* PdCoIn2 (No. 225): r²SCAN density 9.836 g/cm³, mean distance to the nearest neighbour 2.787 Å, lattice constant a 6.437 Å, mean distance from the Co site to its 8 nearest neighbours 2.787 Å
* potassium metaniobate (KNbO3) (No. 38), -0.8% biaxial strain in the (010) plane: r²SCAN+D3(BJ)-ATM static dielectric constant 76.4 [measured: unstrained KNbO3 (Amm2): static permittivity = 1000 (component associated with r42)]
* KTlSn2Br6 (No. 146): r²SCAN (remark: doubtful: it relaxed to a cell whose proportions differ from the given one's by over 8%) static dielectric constant 12.3
* Mg2AsP3 (C2): GGA-PBEsol volume 21.7 Å³/atom
* Rb2HgGeSe4 (No. 121): r²SCAN+D3(BJ)-ATM volume 29.4 Å³/atom
* titanium(II) telluride (TiTe) (No. 187): r²SCAN formation energy -0.72 eV/atom
* Ru3Ni2 (No. 65): OFR2 (remark: doubtful: it includes the strain energy of another functional's geometry) formation energy 0.16 eV/atom
* MgTlInZnF6 (No. 216): LDA electron effective mass 0.42 m_e
* CsRbPb2STe2 (No. 8): r²SCAN hole mass (harmonic mean over directions) 1.016 m_e, highest zone-centre vibration of the computed cell 227.8 cm⁻¹, energy of mixing from Cs2Pb2STe2 and Rb2Pb2STe2 in the C2/m structure 2.070 meV/atom
* bismuth orthoniobate (BiNbO4) (No. 60): r²SCAN hole mass (harmonic mean over directions) 1.026 m_e
* CdGa4P4Se (R3m): PET-OMAD-S (machine-learned potential) elastic constant C44 33.38 GPa, Poisson's ratio (Hill average) 0.273, longitudinal speed of sound in a polycrystal 5.177 km/s, transverse speed of sound in a polycrystal 2.895 km/s, elastic Debye temperature 345.3 K
* Ru2Ni (No. 164): GGA-PBEsol resistivity times mean free path, ρλ (mean over directions) 4.352 10⁻¹⁶ Ω m², resistivity times mean free path, ρλ (in the basal plane) 3.857 10⁻¹⁶ Ω m², resistivity times mean free path, ρλ (along c) 5.853 10⁻¹⁶ Ω m², Poisson's ratio (Hill average) 0.286, longitudinal speed of sound in a polycrystal 6.478 km/s, transverse speed of sound in a polycrystal 3.546 km/s
* Rb2LiBi (Cmcm): PET-OMat-S (machine-learned potential) shear modulus (Hill average) 4.97 GPa, Young's modulus (Hill average) 12.98 GPa, Poisson's ratio (Hill average) 0.306, longitudinal speed of sound in a polycrystal 2.174 km/s, transverse speed of sound in a polycrystal 1.149 km/s, elastic Debye temperature 109.4 K
* Sc3Pt2 (No. 164): PET-MAD-S 1.6 (machine-learned potential) (remark: without LO-TO splitting) highest zone-center phonon 244 cm-1
* LaScPt2Ge2 (P-3m1): GGA-PBEsol resistivity times mean free path, ρλ (in the basal plane) 18.59 10⁻¹⁶ Ω m², resistivity times mean free path, ρλ (along c) 18.48 10⁻¹⁶ Ω m², Poisson's ratio (Hill average) 0.304, longitudinal speed of sound in a polycrystal 4.394 km/s, transverse speed of sound in a polycrystal 2.333 km/s, elastic Debye temperature 289.1 K
* La2Pt2Mg (No. 71): r²SCAN volume 23.9 Å³/atom